When an In atom (bonded to 6 O; 2.78 Å from the defect) at interstitial H (charge -1; as a hydroxyl; nearest metals In at 2.4 Å, Ga at 2.6 Å, In at 2.8 Å, Ga at 3.1 Å and Ga at 3.3 Å) in amorphous In-Ga oxide (In:Ga = 1:1) is calculated with r2SCAN (remark: not checked against measurements; a learned potential made the glass; metals trap two of the electrons, and in HSE06 such forms are almost never as stable as charge +1; without the cell's charged background, about 0.2 eV higher per unit of positive charge; with the core hole its sign may differ), the initial-state In 1s binding-energy shift (relative to its element's mean in the defect-free film) is -0.18 eV and the initial-state In 1s binding-energy shift (relative to the same atom without the defect) is 0.13 eV. When an In atom (bonded to 4 O and 1 H; to 5 O without the defect; 2.15 Å from the defect) at an O vacancy holding one H (charge +1; as H on metal; the missing O was bonded to 4 In and 1 Zn; nearest metals Zn at 2.1 Å, In at 2.3 Å, In at 2.3 Å, In at 2.5 Å and In at 2.7 Å) in a-In-Zn-O (cation ratio In:Zn = 2:1) is calculated with r2SCAN (remark: not checked against measurements; a learned potential made the glass; without the cell's charged background, about 0.2 eV higher per unit of positive charge; with the core hole its sign may differ), the initial-state In 1s binding-energy shift (relative to its element's mean in the defect-free film) is 0.45 eV and the initial-state In 1s binding-energy shift (relative to the same atom without the defect) is 0.03 eV. We ran r2SCAN on an In atom (bonded to 4 O and 1 H; to 5 O without the defect; 1.88 Å from the defect) at interstitial H (charge -1; as H on metal; nearest metals Ga at 1.7 Å, In at 1.9 Å, Ga at 2.8 Å, Ga at 3.0 Å and Ga at 3.0 Å) in a-In–Ga–Zn–O with cation ratio In:Ga:Zn = 2:3:1 (remark: not checked against measurements; a learned potential made the glass; usually not the lowest form at this charge; without the cell's charged background, about 0.2 eV higher per unit of positive charge; with the core hole its sign may differ) and found that its initial-state In 1s binding-energy shift (relative to its element's mean in the defect-free film) is 0.11 eV and its initial-state In 1s binding-energy shift (relative to the same atom without the defect) is -0.04 eV. When an In atom (bonded to 5 O; 3.84 Å from the defect) at an O vacancy holding one H (charge +1; as H on metal; the missing O was bonded to 1 In and 2 Zn; nearest metals Zn at 1.8 Å, Zn at 1.9 Å, In at 2.0 Å, In at 3.2 Å and In at 3.7 Å) in a-In-Zn-O (cation ratio In:Zn = 5:1) is calculated with r2SCAN (remark: not checked against measurements; a learned potential made the glass; without the cell's charged background, about 0.2 eV higher per unit of positive charge; with the core hole its sign may differ), the initial-state In 1s binding-energy shift (relative to its element's mean in the defect-free film) is 0.18 eV and the initial-state In 1s binding-energy shift (relative to the same atom without the defect) is 0.15 eV. We ran r2SCAN on an In atom (bonded to 5 O; to 6 O without the defect; 2.81 Å from the defect) at an O vacancy holding two H (charge +2; as one H on metal and a hydroxyl; the missing O was bonded to 3 In and 1 Ga; nearest metals Ga at 1.8 Å, In at 2.2 Å, In at 2.5 Å, In at 2.8 Å and In at 3.6 Å) in a-In–Ga–Zn–O with cation ratio In:Ga:Zn = 10:1:1 (remark: not checked against measurements; a learned potential made the glass; includes a lasting rearrangement of the glass; without the cell's charged background, about 0.2 eV higher per unit of positive charge; with the core hole its sign may differ) and found that its initial-state In 1s binding-energy shift (relative to its element's mean in the defect-free film) is 0.09 eV and its initial-state In 1s binding-energy shift (relative to the same atom without the defect) is 0.15 eV. We ran r2SCAN on an In atom (bonded to 7 O; 3.94 Å from the defect) at an O vacancy holding one H (charge +1; as H on metal; the missing O was bonded to 4 In; nearest metals In at 2.0 Å, In at 2.2 Å, In at 2.3 Å, In at 2.6 Å and In at 3.6 Å) in a-In-Ga-O (cation ratio In:Ga = 2:1) (remark: not checked against measurements; a learned potential made the glass; without the cell's charged background, about 0.2 eV higher per unit of positive charge; with the core hole its sign may differ) and found that its initial-state In 1s binding-energy shift (relative to its element's mean in the defect-free film) is -0.17 eV and its initial-state In 1s binding-energy shift (relative to the same atom without the defect) is 0.15 eV. When an In atom (neighbours O at 2.08, 2.08, 2.12, 2.13 and 2.34 Å; nearest metal In at 2.94 Å; 2.32 Å from the defect) at an O vacancy (charge +2; the missing O was bonded to 3 In; nearest metals In at 2.3 Å, In at 2.4 Å, In at 2.8 Å, In at 3.6 Å and In at 3.6 Å) in amorphous In-Ga-Zn oxide (In:Ga:Zn = 4:1:1) is calculated with r2SCAN (remark: not checked against measurements; a learned potential made the glass; includes a lasting rearrangement of the glass; without the cell's charged background, about 0.2 eV higher per unit of positive charge; with the core hole its sign may differ), the initial-state In 1s binding-energy shift (relative to its element's mean in the defect-free film) is 0.61 eV and the initial-state In 1s binding-energy shift (relative to the same atom without the defect) is 0.71 eV. We ran r2SCAN on an In atom (bonded to 6 O; to 5 O without the defect; 3.39 Å from the defect) at interstitial H (charge -1; as H on metal; nearest metals Zn at 1.8 Å, In at 2.0 Å, In at 2.1 Å, Zn at 2.9 Å and Zn at 2.9 Å) in a-In-Zn-O (cation ratio In:Zn = 1:2) (remark: not checked against measurements; a learned potential made the glass; usually not the lowest form at this charge; includes a lasting rearrangement of the glass; without the cell's charged background, about 0.2 eV higher per unit of positive charge; with the core hole its sign may differ) and found that its initial-state In 1s binding-energy shift (relative to its element's mean in the defect-free film) is -0.29 eV and its initial-state In 1s binding-energy shift (relative to the same atom without the defect) is -0.38 eV. When an In atom (bonded to 6 O; 2.86 Å from the defect) at interstitial H (charge -1; as a hydroxyl; nearest metals Zn at 2.6 Å, In at 2.6 Å, In at 2.9 Å, In at 2.9 Å and In at 3.0 Å) in amorphous In-Ga-Zn oxide (In:Ga:Zn = 2:1:2) is calculated with r2SCAN (remark: not checked against measurements; a learned potential made the glass; it may ionize in a larger cell; metals trap two of the electrons, and in HSE06 such forms are almost never as stable as charge +1; without the cell's charged background, about 0.2 eV higher per unit of positive charge; with the core hole its sign may differ), the initial-state In 1s binding-energy shift (relative to its element's mean in the defect-free film) is -0.01 eV and the initial-state In 1s binding-energy shift (relative to the same atom without the defect) is 0.07 eV. When an In atom (with a share of the trapped electrons; neighbours O at 2.13, 2.14 and 2.24 Å; nearest metal In at 2.78 Å; 1.3 Å from the defect) at an O vacancy with one H 2.3 Å away (charge -1; as H on metal; the missing O was bonded to 3 In; the metals nearest to the vacant site are In at 1.3 Å, In at 2.0 Å, In at 2.5 Å, In at 3.7 Å and In at 3.8 Å) in amorphous In-Ga oxide (In:Ga = 3:1) is calculated with r2SCAN (remark: not checked against measurements; a learned potential made the glass; the structure isn't a minimum in HSE06; it may ionize in a larger cell; metals trap two of the electrons, and in HSE06 such forms are almost never as stable as charge +1; without the cell's charged background, about 0.2 eV higher per unit of positive charge; with the core hole its sign may differ), the initial-state In 1s binding-energy shift (relative to its element's mean in the defect-free film) is 0.40 eV and the initial-state In 1s binding-energy shift (relative to the same atom without the defect) is 0.72 eV. We ran r2SCAN on an In atom (bonded to 6 O; to 5 O without the defect; 2.85 Å from the defect) at interstitial H (charge -1; as a hydroxyl; nearest metals Ga at 2.5 Å, Ga at 2.6 Å, In at 2.8 Å, In at 3.0 Å and In at 3.1 Å) in a-In-Ga-O (cation ratio In:Ga = 1:2) (remark: not checked against measurements; a learned potential made the glass; metals trap two of the electrons, and in HSE06 such forms are almost never as stable as charge +1; includes a lasting rearrangement of the glass; without the cell's charged background, about 0.2 eV higher per unit of positive charge; with the core hole its sign may differ) and found that its initial-state In 1s binding-energy shift (relative to its element's mean in the defect-free film) is 0.27 eV and its initial-state In 1s binding-energy shift (relative to the same atom without the defect) is 0.05 eV.